Crystal; Symmetry; Method; Result
AgTe8V4; F-43m; r2SCAN+rVV10; "electrons per atom (filled shells, Te 5p) 4.4; band centre from the Fermi level (filled shells, Te 5p) -2.78 eV"
LaPd6Ga4; P-6m2; r²SCAN; bulk modulus 139 GPa